First-principles data

When the reaction Si2H6(g) → SiH3* + SiH3* (dissociative adsorption) at the two atoms of one dimer (bare Ge and bare Ge) on H-passivated Ge₀.₈₇₅Sn₀.₁₂₅(001)-2×1, except at the reaction site, pseudomorphic to Ge with −1.9% in-plane strain (2.56 nm² surface cell) is calculated with r2SCAN+rVV10 (remark: one random arrangement of the alloy), the product Si–Ge distance for the shorter of the two bonds formed in the reaction is 2.37 Å and the longer of the two new Si-Ge bond distances in the product is 2.38 Å.